Simulation summary

Compound	System	Theory	Remark	Result
dissociation of adsorbed cyclo[C(CHC)CHCHCHCHCH] into cyclo[C(CHC)CHCCHCHCH]* and H* on Ru(0001)	-	optB88-vdW//rev-vdW-DF2	not checked against measurements	ΔEr (each adsorbed species calculated separately) 0.38 eV
the reaction SiHBr2* → SiBr2* + H* on Si-terminated NbSi2(10-12)	-	rev-vdW-DF2	not checked against measurements	ΔEr (each adsorbed species calculated separately) -0.24 eV
dissociation of MoN(CO)3* into MoN(CO)2* and CO* on Mo/N-terminated β-Mo2N(001)	-	optB88-vdW//rev-vdW-DF2	this method puts whole depositions too far uphill	ΔEr (each adsorbed species calculated separately) -0.32 eV
reaction chain-C6* → CCCC* + C2* on Al-terminated θ-CuAl2(001)	chain-C6: a chain of bare carbon atoms	r²SCAN+rVV10//rev-vdW-DF2	not checked against measurements	ΔEr (each adsorbed species calculated separately) 0.27 eV
reaction IrF* + H* → Ir* + HF* on Ir(211)	-	rev-vdW-DF2	this method puts whole depositions too far uphill	ΔEr (each adsorbed species calculated separately) 1.26 eV
Si0.5Ge0.5(100), with OH on each dimer's Si and H on its Ge, on alternate sides of the row	reaction O-H* + SiMe3(NMe2) → O-SiMe3* + HNMe2 (SiMe3(NMe2) = (dimethylamino)trimethylsilane), A = 1.22 nm² per cell	r²SCAN+rVV10	not checked against measurements; one random arrangement of the alloy	reaction energy from the separated reactants to the adsorbed products -1.34 eV; E(separated products) − E(separated reactants) -1.01 eV; by-product desorption energy 0.32 eV
Al0.25Ga0.75N(0001) with co-adsorbed H on surrounding sites	reaction CH3* + H* → CH4(g) (recombinative desorption) at two neighbouring top atoms (Ga-CH3 and Ga-H), 0.75 ML H coverage, 1.04 nm² surface cell	RPBE//r²SCAN+rVV10	not checked against measurements; one random arrangement of the alloy	reaction energy ΔEr to the isolated products 1.45 eV; energy change of reaction up to the adsorbed products 1.66 eV; product desorption energy -0.22 eV
amorphous Si3N4, surface groups: 4.3 NH2/nm² + 4.3 NH/nm²	reaction N-H* + MoCl5 → N-MoCl4* + HCl at a full inhibitor layer of 1,2-ethanedithiol (bound by ethanedithiol + NH2* → C2H5S2* + NH3; 3.4 per nm²), less one molecule per cell,, A = 1.16 nm² per cell	r²SCAN+rVV10	not checked against measurements; its edge-sharing tetrahedra may be unusually reactive; one patch of a glass that a learned potential made; the reference layer relaxed to a lower form; the slab has a lower form	reaction energy from the separated reactants to the adsorbed products -0.39 eV
formation of Al(N(CH3)3)* and H* from AlH(N(CH3)3)* on the (111) face of nickel	-	RPBE//rev-vdW-DF2	this method puts whole depositions too far uphill	ΔEr (each adsorbed species calculated separately) -0.28 eV
Si(100)-2×1:H, with a single H on every dimer atom	reaction Si-H* + Si2H6 → Si-SiH3* + SiH4, A = 1.18 nm² per cell	HSE06-D3(BJ)//r²SCAN+rVV10	not checked against measurements	reaction energy from the separated reactants to the adsorbed products -0.62 eV; E(separated products) − E(separated reactants) -0.39 eV; by-product desorption energy 0.23 eV
Mo(110) with 8.0×10¹⁴ cm⁻² F adsorbed on the terrace	etch step *MoF3 + *F → MoF4(g) (the Mo is an adatom, and takes F from the terrace), surface area of 1.12 nm² per cell	r²SCAN+rVV10	not checked against measurements; the open-shell product is less sure	overall reaction energy to the desorbed products 3.84 eV; E_des of the gaseous product 4.07 eV
the reaction BH3* + F* → BH2* + HF* on W(110)	-	rev-vdW-DF2	not checked against measurements	ΔEr (each adsorbed species calculated separately) 1.39 eV
the reaction SiCl3F* → SiCl2F* + Cl* on Si-terminated Mo5Si3(110)	-	r²SCAN+rVV10//rev-vdW-DF2	not checked against measurements	ΔEr (each adsorbed species calculated separately) -1.47 eV
hydroxylated monoclinic HfO2(-111), with 2.3 terminal OH and 2.3 bridging OH per nm²	reaction O-H* + (O)2Hf(NMe2)2* → (O)3Hf(NMe2)* + HNMe2 (later ligand exchange; following O-H* + Hf(NMe2)4 → O-Hf(NMe2)3* + HNMe2 and then O-H* + O-Hf(NMe2)3* → (O)2Hf(NMe2)2* + HNMe2; the grafted Hf is bonded to four O of the surface), 1.31 nm² cell	r²SCAN+rVV10	not checked against measurements; may be largely strain; the initial surface has a lower form	reaction energy ΔEr to the isolated products 1.84 eV; energy change of reaction up to the adsorbed products 0.04 eV
the reaction CH3CH* → CH2CH* + H* on Al/Rh-terminated RhAl(110)	-	optB88-vdW//rev-vdW-DF2	not checked against measurements	ΔEr (each adsorbed species calculated separately) -0.25 eV
the reaction CH3O* → HCHO* + H* on Si-terminated C49-TiSi2(021) (axes a < c < b)	-	r²SCAN+rVV10//rev-vdW-DF2	not checked against measurements; the surface itself rearranges	ΔEr (each adsorbed species calculated separately) 0.37 eV